First-principles data

| crystal | symmetry | system | functional | remark | result |
|---|---|---|---|---|---|
| SnGeSi4N8 | Pm | +1.5% uniaxial strain along [001] | GFN1-xTB (tight binding) | - | volume 11.8 Å³ per atom |
| PtSnS2Te2 | P2/m | +1.5% biaxial strain in the (001) plane | LDA | - | density of states within about 0.2 eV of the Fermi level 0.227 states/eV per atom |
| In2Sc3N5 | C2/m | +0.5% uniaxial strain along [001] | PBEsol | doubtful: the differences between the cells may be largely numerical noise or rounding | mean electron effective mass 0.50 electron masses |
| GaSc3O6 | R3 | -3% biaxial strain in the (11-20) plane | PBEsol | - | energy relative to the unstrained cell 19.57 meV/atom; mean in-plane stress, positive in tension -9.467 GPa |